{"compound": "free-standing (111) slab of monoclinic (P21/c) HfO2 with 3 cation layers", "system": "H2O coverage of 4 per 49 Å² on each side", "method": "r2SCAN+rVV10", "remark": "not checked against measurements", "ECN of cation layer 1 from each surface, averaged over the two sides": 6.7, "ECN of cation layer 2 from each surface, averaged over the two sides": 6.6}
{"compound": "slab model of the orthorhombic Pca21 ZrO2 (010) surface (free-standing, 6 cation layers)", "system": "c is the polar axis, O adatoms bound as peroxide, 1 per 27 Å² on each surface", "method": "r2SCAN+rVV10", "remark": "not checked against measurements", "ECN of cation layer 1 from each surface, averaged over the two sides": 6.0, "ECN of cation layer 2 from each surface, averaged over the two sides": 6.1, "ECN of cation layer 3 from each surface, averaged over the two sides": 6.7}
{"compound": "unsupported 5-cation-layer Hf0.5Zr0.5O2 (101) slab cleaved from the tetragonal P42/nmc phase", "system": "planes indexed in a 3.6 × 3.6 × 5.2 Å lattice, alternating hafnium and zirconium planes, NH replacing oxygen at 4 site(s) per 45 Å² on each face", "method": "r2SCAN+rVV10", "remark": "not checked against measurements; sensitive to the arrangement of H", "effective co-ordination number of cation layer 1, counting inwards from the face whose vacuum level is higher": 6.5, "effective co-ordination number of cation layer 2, counting inwards from the face whose vacuum level is higher": 7.1, "effective co-ordination number of cation layer 3, counting inwards from the face whose vacuum level is higher": 6.7, "effective co-ordination number of cation layer 4, counting inwards from the face whose vacuum level is higher": 6.3, "effective co-ordination number of cation layer 5, counting inwards from the face whose vacuum level is higher": 5.8}